First-principles data

Crystal  Space group  System  Theory  Remark  Result
β-Ga2O3  C2/m  Au on Ga's site, on the Ga site with 6 O neighbours at a mean 2.00 Å, net spin 1 μB at charge +1 and 0 μB at charge 0  DD-r²SCAN  such barriers missed their lab check, and real ones can be far lower  Marcus capture barrier (electron capture at charge +1) 0.62 eV
wurtzite beryllium oxide  P6₃mc, #186  Va_O, net spin moment: 0 μB for charge +2, 1 μB for charge +1  HISS  such barriers missed their lab check, and real ones can be far lower  Marcus capture barrier (electron capture at charge +2) 1.90 eV; classical capture barrier from the configuration-coordinate curves (hole capture at charge +1) 0.88 eV; Marcus capture barrier (hole capture at charge +1) 0.83 eV
rutile titanium dioxide  -  Pd_Ti, net spin moment: 1 μB for charge +1, 0 μB for charge 0  hybrid DFT (HSE06)  the same atoms are lower as another defect; depends on the cell's size; from an extrapolated curve; such barriers missed their lab check, and real ones can be far lower  Marcus capture barrier (electron capture at charge +1) 1.01 eV
monoclinic hafnium oxide  P2₁/c, #14  Si_Hf-Va_O complex, at the O site with 3 Hf neighbors (average distance 2.08 Å), spin moment 0 μB in the -2 charge state and 1 μB in the -3 charge state, with the -3 charge state in a metastable structure  DFT (r2SCAN)  a lower electronic state was found; it has rearranged away from the named sites; one charge is never the lowest (negative U); from an extrapolated curve; such barriers missed their lab check, and real ones can be far lower  Marcus capture barrier (electron capture at charge -2) 0.22 eV
sapphire (alumina)  -  Be_Al, net spin moment: 1 μB for charge 0, 0 μB for charge -1  DD-r²SCAN  such barriers missed their lab check, and real ones can be far lower  Marcus capture barrier (hole capture at charge -1) 0.06 eV
α-quartz silica  -  Va_O-Hᵢ complex, net spin moment: 0 μB for charge +3, 1 μB for charge +2  DD-r²SCAN  one charge is never the lowest (negative U); the pair isn't bound at some charges; an unsure charge correction; other motions may carry the capture; the carrier changes its orbital on the way; such barriers missed their lab check, and real ones can be far lower  Marcus capture barrier (electron capture at charge +3) 1.14 eV
hexagonal lanthanum oxide  P-3m1, #164  Ni_La, net spin moment: 4 μB for charge +1, 3 μB for charge 0  HISS  the same atoms are lower as another defect; the host also self-traps holes; such barriers missed their lab check, and real ones can be far lower  Marcus capture barrier (hole capture at charge 0) 0.00 eV
4H-silicon carbide  -  O_C-Va_C complex, C(h) and C(k) sites, total magnetization 1 μ_B (q = +3) and 0 μ_B (q = +2)  DFT (r2SCAN)  one charge is never the lowest (negative U); the pair isn't bound at some charges; one charge would lose its carrier to a band; such barriers missed their lab check, and real ones can be far lower  Marcus capture barrier (electron capture at charge +3) 2.22 eV; classical capture barrier from the configuration-coordinate curves (hole capture at charge +2) 0.16 eV; Marcus capture barrier (hole capture at charge +2) 0.16 eV
diamond cubic silicon  Fd-3m, #227  As_Si-Clᵢ complex, total magnetic moment 1 μB for q = +1 and 0 μB for q = 0, metastable configuration at q = +1  DD-r²SCAN  it has rearranged away from the named sites; one charge is never the lowest (negative U); such barriers missed their lab check, and real ones can be far lower  Marcus capture barrier (electron capture at charge +1) 0.39 eV; classical capture barrier from the configuration-coordinate curves (hole capture at charge 0) 0.01 eV; Marcus capture barrier (hole capture at charge 0) 0.01 eV
HZO  Pc, #7  Nᵢ, total magnetic moment 1 μB for q = +2 and 0 μB for q = +1, metastable configuration at q = +1  hybrid DFT (HSE06)  such barriers missed their lab check, and real ones can be far lower  Marcus capture barrier (electron capture at charge +2) 0.92 eV
MgO  Fm-3m  N on O's site, net spin 0 μB at charge +3 and 1 μB at charge +2  DD-r²SCAN  it has rearranged away from the named sites; a lower electronic state was found; one charge is never the lowest (negative U); the carrier changes its orbital on the way; one vibration describes it poorly; such barriers missed their lab check, and real ones can be far lower  Marcus capture barrier (electron capture at charge +3) 0.87 eV; classical capture barrier from the configuration-coordinate curves (hole capture at charge +2) 0.50 eV; Marcus capture barrier (hole capture at charge +2) 0.40 eV
monoclinic ZrO2  P21/c  interstitial O, net spin 0 μB at charge 0 and 1 μB at charge -1  DFT (r2SCAN)  a lower electronic state was found; one charge is never the lowest (negative U); one vibration describes it poorly; the host also self-traps holes; from an extrapolated curve; such barriers missed their lab check, and real ones can be far lower  Marcus capture barrier (hole capture at charge -1) 0.05 eV
sphalerite zinc selenide  -  Cr_Zn, net spin moment: 3 μB for charge +1, 4 μB for charge 0  hybrid DFT (HSE06)  such barriers missed their lab check, and real ones can be far lower  Marcus capture barrier (electron capture at charge +1) 1.91 eV; Marcus capture barrier (hole capture at charge 0) 0.01 eV
h-BN  P63/mmc  interstitial H, net spin 1 μB at charge 0 and 0 μB at charge -1  HISS  one charge is never the lowest (negative U); the carrier moves to other atoms on the way, and a lower barrier may exist; such barriers missed their lab check, and real ones can be far lower  Marcus capture barrier (hole capture at charge -1) 0.59 eV
bixbyite indium oxide  -  Tc_In, In site with 6 O ligands, mean bond length 2.19 Å, net spin moment 1 μB when the charge is +3 and 2 μB when it is +2  DFT (r2SCAN)  such barriers missed their lab check, and real ones can be far lower  Marcus capture barrier (electron capture at charge +3) 0.10 eV
2H-WSe2  P63/mmc  P on Se's site, net spin 1 μB at charge 0 and 0 μB at charge -1  DFT (r2SCAN)  depends on the cell's size; such barriers missed their lab check, and real ones can be far lower  Marcus capture barrier (hole capture at charge -1) 0.04 eV